With SevenNet-l3i5+D3(BJ) (machine-learned potential), we obtain for a neutral In vacancy defect (next to 4 P) in tetragonal ordered InP0.75As0.25 (P-4m2) (32 atoms per supercell, pure elements as reference) a formation energy E_f of 2.93 eV.

With GGA-PBEsol, we obtain for a (010)-oriented orthorhombic magnesium rhodium silicide MgRhSi2 surface (Cmcm) (8.9 Å slab) a theoretical band-gap energy of 0.00 eV.

With SevenNet-0 (machine-learned potential), we obtain for a neutral Nb vacancy defect (next to 2 Ge and 12 Nb) in orthorhombic niobium germanide Nb8Ge (Fmmm) (supercell size: 36 atoms, chemical potential limit: Ge-rich) a formation energy E_f of 1.99 eV.

Calculations on a (11-20)-oriented rhombohedral lanthanum zinc platinum oxide La2ZnPtO6 surface (R-3) (8.5 Å slab) with HSE06 hybrid DFT yield a theoretical band-gap energy of 2.18 eV.

With GGA-PBEsol, we obtain for orthorhombic tantalum niobium silicide TaNb2Si6 (C222) a mean density of states in a window of roughly ±0.4 eV centred on EF of 0.313 states/eV per atom, a shear modulus (VRH average) of 149.0 GPa, a VRH Young's modulus of 354.7 GPa, a highest Γ-point phonon frequency of the simulation cell of 402.6 cm⁻¹, a Poisson's ratio (Voigt–Reuss–Hill average) of 0.191 and a vL (polycrystal) of 7.526 km s⁻¹.

Calculations on a substitutional Sc impurity at the Y site in orthorhombic strontium yttrium copper sulfide SrYCuS3 (Cmcm) (substitution level 1/6) with r2SCAN+rVV10+SOC yield an energy of substitution of 0.58 eV.

With r2SCAN+SOC, we obtain for a (100)-oriented orthorhombic calcium iron oxide CaFeO3 surface (Pnma) (5.3 Å slab) a γ_surf of 0.94 J m⁻².

With HSE06 hybrid DFT, we obtain for the (11-20) surface of PbS (P63/mmc) (8.1 Å film) an ionization potential of 4.76 eV. In experiments on PbS (Fm-3m), the ionisation energy is 5 eV (photoemission threshold).

Calculations on cubic tungsten nickel nitride W3Ni2N (P4132) with r2SCAN meta-GGA yield a mean density of states in a window of roughly ±0.4 eV centred on EF of 0.550 states/eV per atom.

With EAM (force field), we obtain for Ag4Cu2Ni3 (Cm) a bulk modulus K of 112 GPa.

Calculations on the (100) surface of TlInSe (C2/m) (10.8 Å film) with PET-OMat-S (machine-learned potential) yield a γ_surf of 0.13 J m⁻².

With GGA-PBEsol, we obtain for a substitutional F impurity at the O site (site 2 of 2) in triclinic Cl3 H4 K1 Mn1 O2 (P-1) (substitution level 1/8) a net spin magnetic moment per cell of 19 μ_B and a maximum local spin moment of 4.254 μ_B.

With MVS, we obtain for the (0001) surface of Mg3BN3 (P63/m) (4.5 Å film) an EA of 2.38 eV.

With HSE06 hybrid DFT, we obtain for ZnIn2SiO6 (R-3) a theoretical largest spacing between adjacent energy levels near the Fermi level of 3.431 eV and a theoretical occupied-unoccupied gap of 3.431 eV.

With r2SCAN meta-GGA, we obtain for a neutral O vacancy defect in trigonal strontium ruthenium cobalt oxide SrRuCoO6 (P312) (27 atoms per supercell, pure elements as reference) a formation energy E_f of 1.75 eV.

With HISS, we obtain for a (11-20)-oriented rhombohedral zirconium niobium nitride Zr3NbN4 surface (R-3m) (4.8 Å slab) a mean density of states in a window of roughly ±0.2 eV centred on EF of 0.538 states/eV per atom.

With vdW-DF, we obtain for a neutral Fe antisite on the Sr site in monoclinic lithium strontium iron nitride LiSr2Fe2N3 (C2/c) (simulation box of 32 atoms) a mean density of states in a window of roughly ±0.4 eV centred on EF of 0.326 states/eV per atom, a spin polarisation near the Fermi level of -10.62 %, a net spin magnetic moment per cell of 2.392 μ_B and a maximum local spin moment of 2.361 μ_B.

With PET-MAD-S 1.6 (machine-learned potential), we obtain for tetragonal zirconium ruthenium germanide Zr2RuGe2 (P4/mbm) (remark: without LO-TO splitting) an ω_max(Γ) of 274 cm⁻¹.

With r2SCAN+rVV10, we obtain for a substitutional P impurity at the O site (site 1 of 4) in mullite-type Bi2Fe4O9 (substitution level 1/18) (remark: not the ground state; doubtful: the result may owe much to the strain of another method's geometry) a net spin magnetic moment per cell of 36.92 μ_B.

With GGA-PBEsol, we obtain for a (100) slab of orthorhombic La3Cu2Sn2 intermetallic (Immm) (8.8 Å slab) a work function of 2.89 eV.

Calculations on a (11-20)-oriented NiAs-type CoSb surface (9.6 Å slab) with HISS yield a theoretical band-gap energy of 0.00 eV.

With DFT-LDA, we obtain for orthorhombic zirconium molybdenum silicide ZrMoSi (Pnma) a mean density of states in a window of roughly ±0.4 eV centred on EF of 0.490 states/eV per atom.

Calculations on Si substituting for Sb (site 3 of 4) in In5Al2Sb7 (Imm2) (1 in 14) with SevenNet-0+D3(BJ) (machine-learned potential) yield an energy of substitution of 0.74 eV.

With BEEF-vdW, we obtain for cubic La3RhIn4 intermetallic (Im-3m) a mean density of states in a window of roughly ±0.4 eV centred on EF of 1.161 states/eV per atom and a highest Γ-point phonon frequency of the simulation cell of 149.0 cm⁻¹.

Calculations on TiNi2Si6 (P-3m1) with HSEsol yield a theoretical band-gap energy of 0.00 eV.

Calculations on a (100)-oriented tetragonal ordered In0.8Ga0.2As surface (I-4m2) (8.5 Å slab) with r2SCAN+D3(BJ)-ATM yield an ionization potential of 5.12 eV.

With r2SCAN meta-GGA, we obtain for a (110) slab of WRu3Al2 intermetallic (≈8-Å-thick layer, film plane {110} in the underlying cubic frame, outermost Al exchanged for Ni) a mean density of states in a window of roughly ±0.2 eV centred on EF of 0.878 states/eV per atom.

With r2SCAN+rVV10, we obtain for the (010) surface of YRuSi (Pnma) (8.6 Å film) a work function of 3.76 eV.

With r2SCAN-L, we obtain for hexagonal Rh2Al5 intermetallic (P63/mmc) a mean density of states in a window of roughly ±0.4 eV centred on EF of 0.172 states/eV per atom.

With GGA-PBEsol, we obtain for orthorhombic chromium carbide Cr2C (Fddd) a theoretical band-gap energy of 0.00 eV.

With MACE-MPA-0 (machine-learned potential), we obtain for a (100)-oriented tetragonal As2 Se1 Si1 Y4 surface (I-4m2) (8.6 Å slab) a γ_surf of 0.74 J m⁻².

With PET-MAD-S 1.6 (machine-learned potential), we obtain for monoclinic C1 Ge11 (C2) a bulk modulus K of 63 GPa.